{"compound": "H diffusion into the Mo(100) surface", "system": "H coverage 10.1 nm⁻² (8 per cell), least strongly bound atom, lowest-energy adsorption site → lowest-energy subsurface site (depth ≤ 2.15 Å), others stay on the surface", "method": "RPBE on rescaled rev-vdW-DF2 geometries", "remark": "not checked against measurements; the saddle leads to a state with another adatom moved", "overall activation barrier Ea (not ZPE-corrected) [eV]": 0.83}
{"compound": "O diffusion into the Ru(10-10) surface", "system": "most weakly bound atom of a 10.1 atoms/nm² O adlayer (7 per cell), the rest remaining adsorbed, from its most stable subsurface site within 2.15 Å of the surface to its most stable site at a depth of 2.15–4.3 Å", "method": "rev-vdW-DF2", "remark": "not checked against measurements; the saddle leads to a state with another adatom moved", "overall activation barrier Ea (not ZPE-corrected) [eV]": 2.03, "ΔZPE‡ [eV]": -0.03, "pre-exponential factor k0 of the rate coefficient at 300 °C [s⁻¹]": 9.2e+12}
{"compound": "α-cristobalite SiO₂(101) surface with 4.9 single silanol groups/nm²", "system": "reaction O-Y(C5H5)2* + H2O → O-Y(C5H5)(OH)* + CpH (co-reactant's ligand exchange; following O-H* + YCp3 → O-Y(C5H5)2* + CpH; the grafted Y is bonded to one O and one OH of the surface), cell area 1.63 nm²", "method": "RPBE//r2SCAN+rVV10", "remark": "r2SCAN+rVV10 missed its lab check on barriers; the path ends above the lowest product, and the step's own rise may be far lower", "overall barrier height including desorption, max(Ej − Ei) over all states i and later states j [eV]": 0.97}
{"compound": "hydroxylated m-HfO₂(-111), OH_t = 2.3 nm⁻² and OH_br = 2.3 nm⁻² (t = terminal, br = bridging)", "system": "reaction O-H* + Cu(dmap)2 → O-Cu(dmap)* + Hdmap (first ligand exchange; dmap = 1-dimethylamino-2-propoxo), 1.31 nm² supercell", "method": "RPBE//r2SCAN+rVV10", "remark": "r2SCAN+rVV10 missed its lab check on barriers; the path ends above the lowest product, and the step's own rise may be far lower", "energetic span δE, max(Ej − Ei) with state j after state i, desorption included [eV]": 0.90}
{"compound": "inward migration of P at the mixed Si/Ti-terminated (131) surface of C54-TiSi₂", "system": "lattice constants a < b < c, 1.4 P per nm², inward diffusion, most stable site on the surface to most stable site up to 2.15 Å deep", "method": "rev-vdW-DF2", "remark": "not checked against measurements; the saddle leads to a state with a displaced host atom", "overall activation barrier Ea (not ZPE-corrected) [eV]": 3.90, "ΔZPE‡ [eV]": 0, "pre-exponential factor k0 of the rate coefficient at 300 °C [s⁻¹]": 2.7e+12}
{"compound": "fluorinated (-111) surface of monoclinic ZrO₂ with 18.0 F atoms per nm²", "system": "ligand transfer F* + TiCl4 → Cl* + TiFCl3, which hands Cl to a top Zr atom (originally bonded to 5 F and 3 O; already with 1 Cl in place of as many F), 1.33 nm² supercell", "method": "ωB97M-V//r2SCAN+rVV10", "remark": "r2SCAN+rVV10 missed its lab check on barriers; a more strongly bound state lies off this path; the ligand ends on another atom; the saddle may be that of another motion; the starting surface has a lower form; the surface is metastable, as it has a lower form", "highest overall barrier between any state and a later state, with the desorption step counted [eV]": 0.60}
{"compound": "O out-diffusion at the Mo/Si-terminated (110) face of tetragonal MoSi₂", "system": "areal density 1.9 O atoms/nm², from the strongest binding site no more than 2.15 Å below the surface to the strongest one on it", "method": "rev-vdW-DF2", "remark": "not checked against measurements; a host atom moved far off its site", "overall activation barrier Ea (not ZPE-corrected) [eV]": 0.00, "ΔZPE‡ [eV]": -0.02, "pre-exponential factor k0 of the rate coefficient at 300 °C [s⁻¹]": 5.9e+12}